First-principles data

CAM-B3LYP predicts that InAlCuAuTe4 (space group C2) (remark: doubtful: it includes the strain energy of another functional's geometry) has a mixing energy relative to AuCuIn2Te4 and AuCuAl2Te4 in the I-4 structure of 3.932 meV/atom.